single Zn atom adsorbed on Ti(0001) by DFT (PBEsol) (remark: the same calculation in r2SCAN+rVV10 missed its lab check on metal adatoms; the program warned about an electronic state) -> ΔE_ads from the free atom (negative = exothermic) -1.865 eV
individual manganese atom adsorbed on the (110) surface of tungsten under an equibiaxial compressive strain of 1.5% by DFT (PBEsol) (remark: the same calculation in r2SCAN+rVV10 missed its lab check on metal adatoms) -> ΔE_ads from the free atom (negative = exothermic) -3.931 eV